Calculated properties

Q: What does HSE06 give for kesterite ZnAg2GeS4?
A: The calculated minimum direct band gap is 2.19 eV.
When ZnAg2GeS4 (tetragonal, I-42m) is measured, the band gap is 2.5 eV.

Task: estimate the HSE06 result for HgAl2S2 (R-3m).
Answer: calculated minimum direct band gap 1.35 eV and calculated band gap with SOC 1.07 eV

Task: estimate the HSE06 result for rutile TiO2 (P42/mnm).
Answer: calculated minimum direct band gap 3.39 eV
Experiment gives TiO2 (P42/mnm) a smallest direct gap of 3.2 eV (rutile).

Q: What does HSE06 give for ZnBiO3 (R3)?
A: The calculated minimum direct band gap is 2.28 eV.

Task: estimate the HSE06 result for LaKSiSe4 (P21).
Answer: calculated minimum direct band gap 3.22 eV and calculated band gap with SOC 3.03 eV

Q: What does HSE06 give for CaB2O4 (Pbcn)?
A: The calculated minimum direct band gap is 7.20 eV, the mass per unit volume is 2.67 g/cm^3 and the energy above the convex hull of competing phases is 24 meV/atom.
When it is measured, the density is 2.7 g/cm³ (orthorhombic).

Task: estimate the HSEsol result for Al2Cu2Se3S (C2).
Answer: calculated minimum direct band gap 2.47 eV, calculated band gap with SOC 2.44 eV, mass per unit volume 4.57 g/cm^3 and energy above the convex hull of competing phases 4 meV/atom

Task: estimate the HSE06 result for AlSe (P63/mmc).
Answer: calculated minimum direct band gap 2.96 eV and calculated band gap with SOC 1.79 eV

Task: estimate the HSE06+D3 result for AlZnON (Pmc21).
Answer: calculated minimum direct band gap 3.99 eV, mass per unit volume 4.71 g/cm^3 and energy above the convex hull of competing phases 21 meV/atom

Task: estimate the HSE06 result for Ge3TeSe2 (P3m1).
Answer: calculated minimum direct band gap 0.82 eV and calculated band gap with SOC 0.57 eV

Q: What does HSE06 give for MgCu2SiSe3S (Cm)?
A: The calculated minimum direct band gap is 2.27 eV.

Q: What does r2SCAN give for Al2ZnSe2S2 (C2)?
A: The calculated minimum direct band gap is 3.11 eV.